Simulation summary

[HSE06 hybrid DFT] Al₆IrO₁₂ [R3̄, #148]: computed bandgap energy = 1.7 eV